Calculated properties

When NH2NH* → NH2N* + H* on Ir(100) is calculated with harmonic transition-state theory on RPBE//rev-vdW-DF2, the log10 of the forward rate coefficient in s⁻¹ at 200 °C is 6.0, the log10 of the forward rate coefficient in s⁻¹ at 300 °C is 7.5, the log10 of the forward rate coefficient in s⁻¹ at 400 °C is 8.6 and the log10 k_b (s⁻¹ per site, unit coverages) at 300 °C is 2.8.
We ran RPBE//rev-vdW-DF2 on the hfac (hexafluoroacetylacetonate) H-loss step Rh(hfac)(CO)2* → Rh(CF3C(O)CC(CF3)O)(CO)2* + H* on Rh(211) precovered with 5.6 CH3 per nm² (1.78 nm² cell, hfac: hexafluoroacetylacetonate) and found that its apparent activation barrier, referenced to the gas-phase reactant is 3.75 eV and its ΔE_a,app (covered − clean), with gas-phase reference states is 3.55 eV.